Computed values

| Formula | Case | Method | Remark | Result |
|---|---|---|---|---|
| a-In–Ga–Zn–O with cation ratio In:Ga:Zn = 2:1:2 | O atom (neighbours Ga at 1.91 Å (which has 5 O), Zn at 1.99 Å (4 O), In at 2.17 Å (5 O), In at 2.30 Å (6 O)), quenched structure 3, no defects, broadening of 1 eV, energy axis shifted so the ZnO peak matches experiment | LAK with a full core hole on r2SCAN geometries | not checked against measurements; a learned potential made the glass | cross section at the 1st of 2 maxima in the O K-edge NEXAFS spectrum 1.16 Mb; maximum cross-section σ_max of O K-edge absorption peak 2 of 2 0.94 Mb |
| c-silicon | Au_Si-B_Si associate, charge 0, spin 1, about C1 symmetry, nucleus: Si with 3 Si at 2.34 to 2.38 Å and 1 Au at 2.48 Å, 4.06 Å from the atom with the most spin | DD-PBE0 on HSE06 geometries | the ground state is unsure; the isotropic part lacks core polarization | isotropic hyperfine interaction with the ²⁹Si nucleus -45.3 MHz; anisotropic ²⁹Si hyperfine constant b (A∥ = a + 2b) -10.6 MHz |
| gas-phase reaction Cd(NMe2)2 → Cd(NMe2) + NMe2 | - | a collision-limit estimate on r2SCAN-D4//PBE0-D3(BJ) | not checked against measurements | log10 of an upper bound on the high-pressure rate constant in s⁻¹ at 200 °C 0.4; log10 of an upper bound on the high-pressure rate constant in s⁻¹ at 300 °C 3.8; log10 of an upper bound on the high-pressure rate constant in s⁻¹ at 400 °C 6.2 |
| AlN(0001), with NH2 on three in four of the top Al atoms and NH3 on the rest | reaction N-H* + Mo(cht)(CO)3 → N-Mo(CO)3(cht·H)* (Mo(cht)(CO)3 = tricarbonyl(cycloheptatriene)molybdenum), 1.00 nm² cell | rev-vdW-DF2//r2SCAN+rVV10 | r2SCAN+rVV10 missed its lab check on barriers; the polar slab has an unscreened field | activation energy Ea referenced to the adsorbed state 2.63 eV; ETS relative to the separated reactants 2.02 eV |